* iron molybdenum nitride FeMoN2 (P63/mmc): DFT-r2SCAN density 7.69 g/cm³, formation energy with respect to competing phases -15 meV per atom, atomization energy per atom 5.37 eV/atom, total density of states (TDOS) at EF 0.38 per eV per atom
* Sn7OsSi16O48 (P2): DFT-r2SCAN density 4.28 g/cm³, formation energy with respect to competing phases 65 meV per atom, atomization energy per atom 5.87 eV/atom
* Li5Ti2TaSi3O15 (Cmme): DFT-r2SCAN density 3.87 g/cm³, formation energy with respect to competing phases 25 meV per atom, atomization energy per atom 6.08 eV/atom
* potassium sodium palladium phosphide KNa3Pd4P8 (P-1): DFT-r2SCAN density 4.48 g/cm³, atomization energy per atom 3.47 eV/atom
* Ra2Ba2O(O2)3 (Pmma): r2SCAN+rVV10 density 6.79 g/cm³, formation energy with respect to competing phases 25 meV per atom, atomization energy per atom 4.72 eV/atom
* Co5Al3 (I4/mmm): DFT-r2SCAN density 6.82 g/cm³, formation energy with respect to competing phases 28 meV per atom, atomization energy per atom 4.68 eV/atom, total density of states (TDOS) at EF 0.20 per eV per atom
* gallium oxide Ga12O17 (P63/mmc): DFT-r2SCAN density 5.31 g/cm³, formation energy with respect to competing phases 70 meV per atom, atomization energy per atom 4.81 eV/atom
* Nb4Mo10P7S14 (P321): DFT-r2SCAN density 5.22 g/cm³, formation energy with respect to competing phases 28 meV per atom, atomization energy per atom 5.14 eV/atom, total density of states (TDOS) at EF 0.23 per eV per atom
* Na5WSbSe8 (I-4m2): r2SCAN+rVV10 density 4.36 g/cm³, formation energy with respect to competing phases 29 meV per atom, atomization energy per atom 3.39 eV/atom
* lead iridium sulfide PbIr2S4 (Fd-3m): DFT-r2SCAN density 8.06 g/cm³, formation energy with respect to competing phases 138 meV per atom, atomization energy per atom 4.55 eV/atom
* LiCu3 (Pmmn): DFT-r2SCAN density 7.05 g/cm³, formation energy with respect to competing phases 33 meV per atom, atomization energy per atom 3.31 eV/atom, total density of states (TDOS) at EF 0.29 per eV per atom
* La2AgSbO6 (P21/c): DFT-r2SCAN density 6.94 g/cm³, formation energy with respect to competing phases 29 meV per atom, atomization energy per atom 5.52 eV/atom